Computed values

crystal & system & method & remark & result \\
\hline
S grain-boundary diffusion in fcc Rh along the Σ5 (310)[001] symmetric tilt boundary & - & r2SCAN meta-GGA & this method missed its lab check & migration barrier of the pair of substitutional S and a vacancy on Rh sites (along [001]) 1.16 eV; migration barrier of the pair of substitutional S and a vacancy on Rh sites (along [1-30]) 1.18 eV; migration barrier of the S interstitial or interstitialcy (along [001]) 1.26 eV; migration barrier of the S interstitial or interstitialcy (along [1-30]) 1.24 eV \\
antimony tritelluride & Te primary knock-on atom (PKA), tetradymite structure, primary knock-on with 3 Sb bonds, 140 atoms at 0 K, r2SCAN+rVV10 cell, initial momentum along [0.68 -1 0.32 0.05], 28° from the nearest bonded neighbour, 1.2 Å impact parameter on the Te atom 4.1 Å ahead, recoil energy 18.8 eV, single run & r2SCAN molecular dynamics & - & potential energy over the perfect crystal's (at 80.44 fs) 7.37 eV; potential energy over the perfect crystal's (at 116.43 fs) 9.98 eV; potential energy over the perfect crystal's (at 180.17 fs) 10.77 eV; potential energy over the perfect crystal's (at 262.5 fs) 11.48 eV; potential energy over the perfect crystal's (at 397.5 fs) 10.06 eV; potential energy over the perfect crystal's (at 592.5 fs) 8.60 eV \\
reaction Ru(dmpd)2* → Ru(dmpd)* + dmpd* on Ru(10-11) & dmpd: 2,4-dimethylpentadienyl & optB88-vdW//rev-vdW-DF2 & the same calculation in rev-vdW-DF2 missed its lab check; the path may rise further; only an estimate, as no saddle converged & activation barrier from the adsorbed reactant 0.23 eV; energy of the transition state relative to the gas-phase reactant -1.58 eV \\
amorphous Ga-Zn oxide (Ga:Zn = 5:1) & O atom (bonded to 1 Ga and 2 Zn; 3.21 Å from the defect) at an O vacancy (charge 0; the missing O was bonded to 3 Ga; nearest metals Ga at 1.5 Å, Ga at 1.8 Å, Ga at 2.4 Å, Zn at 3.2 Å and Ga at 3.5 Å) & r2SCAN meta-GGA & not checked against measurements; a learned potential made the glass; with the core hole its sign may differ & initial-state O 1s binding-energy shift (relative to its element's mean in the defect-free film) -0.54 eV; initial-state O 1s binding-energy shift (relative to the same atom without the defect) -0.09 eV \\
h-boron nitride & vacancy-carbon pair (V_B–C_B), at the measured lattice, charge 0, spin 1, about Cs symmetry, nucleus: C with 3 N at 1.30 to 1.40 Å, part of the defect, 3.97 Å from the atom with the most spin & HSE06 hybrid DFT & not fully relaxed & principal ¹³C hyperfine value (smallest in size) -0.89 MHz; principal ¹³C hyperfine value (middle in size) 1.73 MHz; principal ¹³C hyperfine value (largest in size) -3.42 MHz; core-polarization part of the isotropic ¹³C hyperfine coupling 0.93 MHz \\
isolated W adatom on Au(111) under 3% biaxial tensile strain & - & r2SCAN+rVV10 & - & distance to the nearest Au atom (at the easiest hop's saddle) 2.55 Å; height above the clean surface's outermost atom (at the easiest hop's saddle) 1.68 Å; Bader charge (at the easiest hop's saddle) 0.75 e; magnitude of its Hirshfeld spin moment (at the easiest hop's saddle) 3.32 μB \\
atomic H adsorbed on Ru/Si-terminated CsCl-type RuSi(110) precovered with 6.2 CO per nm² & 0.97 nm² cell & rev-vdW-DF2 & this method missed its lab check on clean surfaces & formation energy (against H2(g)) -0.20 eV; change in adsorption energy from the clean surface (positive if weaker) 0.03 eV \\
amorphous ternary oxide containing indium and zinc in a mole ratio of 5 to 1 & In atom (bonded to 5 O; to 6 O without the defect; 2.51 Å from the defect) at an O vacancy holding two H (charge 0; as two H on metals; the missing O was bonded to 2 In and 1 Zn; nearest metals Zn at 2.0 Å, In at 2.2 Å, In at 2.5 Å, Zn at 2.7 Å and In at 3.5 Å) & r2SCAN meta-GGA & not checked against measurements; a learned potential made the glass; includes a lasting rearrangement of the glass; with the core hole its sign may differ & initial-state In 1s binding-energy shift (relative to its element's mean in the defect-free film) 0.21 eV; initial-state In 1s binding-energy shift (relative to the same atom without the defect) 0.67 eV \\